{"formula": "orthorhombic Fe3CrB2", "sg": "Fmm2", "xc": "DFT-r2SCAN", "worst-axis ρ0λ [×10⁻¹⁶ Ω m²]": 17.6, "spin polarization of the current [%]": -20}
{"formula": "tetragonal BiSn3Zn4Ba2", "sg": "P-4m2", "xc": "DFT-r2SCAN", "worst-axis ρ0λ [×10⁻¹⁶ Ω m²]": 143}
{"formula": "tetragonal GaLaSi", "sg": "I4_1md", "xc": "DFT-r2SCAN", "worst-axis ρ0λ [×10⁻¹⁶ Ω m²]": 47.4}
{"formula": "orthorhombic NiPuC2", "sg": "Amm2", "xc": "DFT-r2SCAN", "worst-axis ρ0λ [×10⁻¹⁶ Ω m²]": 84.8}
{"formula": "ScZn2Al", "sg": "Ama2", "xc": "DFT-r2SCAN", "worst-axis ρ0λ [×10⁻¹⁶ Ω m²]": 16.1}
{"formula": "Th2ZrB6C3", "sg": "P6/mmm", "xc": "DFT-r2SCAN", "worst-axis ρ0λ [×10⁻¹⁶ Ω m²]": 24.2}
{"formula": "tetragonal Ga5MgSc4", "sg": "P4/mmm", "xc": "DFT-r2SCAN", "worst-axis ρ0λ [×10⁻¹⁶ Ω m²]": 28.5}
{"formula": "La2RhPt3Ga4", "sg": "P-4m2", "xc": "DFT-r2SCAN", "worst-axis ρ0λ [×10⁻¹⁶ Ω m²]": 30.5}
{"formula": "orthorhombic CuMg3Ge2", "sg": "Pnma", "xc": "DFT-r2SCAN", "worst-axis ρ0λ [×10⁻¹⁶ Ω m²]": 28.5}
{"formula": "ZrRu3B2", "sg": "P6/mmm", "xc": "DFT-r2SCAN", "worst-axis ρ0λ [×10⁻¹⁶ Ω m²]": 11.8}
{"formula": "tetragonal Ni2CoFe", "sg": "I4/mmm", "xc": "DFT-r2SCAN", "worst-axis ρ0λ [×10⁻¹⁶ Ω m²]": 9.23, "spin polarization of the current [%]": 60}
{"formula": "monoclinic Au4Sr3Si2", "sg": "C2/m", "xc": "DFT-r2SCAN", "worst-axis ρ0λ [×10⁻¹⁶ Ω m²]": 109}
{"formula": "ScMgZn", "sg": "P63/mmc", "xc": "DFT-r2SCAN", "worst-axis ρ0λ [×10⁻¹⁶ Ω m²]": 14.9}
{"formula": "hexagonal Co6LaSi4", "sg": "P-6m2", "xc": "DFT-r2SCAN", "worst-axis ρ0λ [×10⁻¹⁶ Ω m²]": 32.3}
{"formula": "tetragonal Al5Rh4Co", "sg": "P4/mmm", "xc": "DFT-r2SCAN", "worst-axis ρ0λ [×10⁻¹⁶ Ω m²]": 28.9, "spin polarization of the current [%]": 10}
{"formula": "ScHfZn6", "sg": "Amm2", "xc": "DFT-r2SCAN", "worst-axis ρ0λ [×10⁻¹⁶ Ω m²]": 23.3}
{"formula": "monoclinic ZnNbTi3", "sg": "C2/m", "xc": "DFT-r2SCAN", "worst-axis ρ0λ [×10⁻¹⁶ Ω m²]": 30.2}
{"formula": "rhombohedral Zn3Pd2", "sg": "R-3m", "xc": "DFT-r2SCAN", "worst-axis ρ0λ [×10⁻¹⁶ Ω m²]": 21.5}
{"formula": "rhombohedral Rh3Mg2P", "sg": "R-3m", "xc": "DFT-r2SCAN", "worst-axis ρ0λ [×10⁻¹⁶ Ω m²]": 22.5}
{"formula": "triclinic Ta6S", "sg": "P-1", "xc": "DFT-r2SCAN", "worst-axis ρ0λ [×10⁻¹⁶ Ω m²]": 42.1}
{"formula": "YbAgSb", "sg": "Pnma", "xc": "DFT-r2SCAN", "worst-axis ρ0λ [×10⁻¹⁶ Ω m²]": 129}
{"formula": "monoclinic AlLa6Se5", "sg": "C2/m", "xc": "r2SCAN+rVV10", "worst-axis ρ0λ [×10⁻¹⁶ Ω m²]": 25.1}
{"formula": "orthorhombic Zn3Pr", "sg": "Pnma", "xc": "DFT-r2SCAN", "worst-axis ρ0λ [×10⁻¹⁶ Ω m²]": 19.5}
{"formula": "tetragonal CuPd3Zr8", "sg": "P4/mmm", "xc": "DFT-r2SCAN", "worst-axis ρ0λ [×10⁻¹⁶ Ω m²]": 24.4}